Simulation summary

formula & space group & case & functional & remark & highest phonon wavenumber at q = 0 (without LO–TO splitting) [cm-1] \\
\hline
CaS3 & Aea2 & -2.25% biaxial strain in the (001) plane & r2SCAN+D3(BJ)-ATM & without LO-TO splitting & 497 \\